DFT results

| crystal | space group | case | method | remark | result |
|---|---|---|---|---|---|
| Al3RhGa2 | Immm | - | DFT-PBEsol | - | mean density of states in a window of roughly ±0.2 eV centred on E<sub>F</sub> 0.246 states/eV per atom; polycrystalline shear modulus in the Voigt-Reuss-Hill approximation 41.95 GPa; VRH Young's modulus 111.1 GPa; isotropic Poisson ratio (VRH) 0.324; speed of sound (longitudinal, polycrystalline) 5.341 km s⁻¹; isotropic aggregate V<sub>S</sub> 2.724 km s⁻¹ |
| orthorhombic AlCo<sub>3</sub>Mn<sub>2</sub> | Cmmm, #65 | +0.75% biaxial strain in the (100) plane | r2SCAN+rVV10 | - | mean density of states in a window of roughly ±0.2 eV centred on E<sub>F</sub> 0.430 states/eV per atom; spin polarization P close to the Fermi level 57.12 %; maximum spin magnetic moment on a single atom 3.006 μ_B; strain energy 1.810 meV per atom; avg. in-plane stress (+ = tension) 3.240 GPa |
| tetragonal Cu<sub>5</sub>NiPt<sub>2</sub> | I4/mmm, #139 | -1% biaxial strain in the (100) plane | BEEF-vdW | doubtful: the average over energy may be far from the value at the Fermi level itself, and can even change the other way | mean density of states in a window of roughly ±0.2 eV centred on E<sub>F</sub> 0.724 states/eV per atom |
| Ti6PdAg | Pm-3 | - | DFT-PBEsol | - | mean density of states in a window of roughly ±0.2 eV centred on E<sub>F</sub> 1.254 states/eV per atom; polycrystalline shear modulus in the Voigt-Reuss-Hill approximation 51.48 GPa; VRH Young's modulus 137.7 GPa; elastic modulus C<sub>11</sub> 239.1 GPa; elastic modulus C<sub>12</sub> 92.61 GPa; elastic modulus C<sub>44</sub> 40.53 GPa |
| cubic FeIrTaZn | F-43m, #216 | - | DFT (LDA) | - | mean density of states in a window of roughly ±0.2 eV centred on E<sub>F</sub> 0.203 states/eV per atom; average Fermi velocity 2.610 10⁵ m/s; polycrystalline shear modulus in the Voigt-Reuss-Hill approximation 107.7 GPa; VRH Young's modulus 285.5 GPa; elastic modulus C<sub>11</sub> 372.7 GPa; elastic modulus C<sub>12</sub> 221.9 GPa |
| monoclinic N<sub>3</sub>Ta<sub>2</sub>W | Cm, #8 | - | BEEF-vdW | - | mean density of states in a window of roughly ±0.2 eV centred on E<sub>F</sub> 0.352 states/eV per atom |
| tetragonal AgZr<sub>5</sub> | P4/mmm, #123 | - | MS-PBEl | - | mean density of states in a window of roughly ±0.2 eV centred on E<sub>F</sub> 1.081 states/eV per atom |
| tetragonal CuO<sub>2</sub>Sb<sub>2</sub>Y<sub>2</sub>Zn | P-4m2, #115 | - | DFT-PBEsol | - | mean density of states in a window of roughly ±0.2 eV centred on E<sub>F</sub> 0.152 states/eV per atom |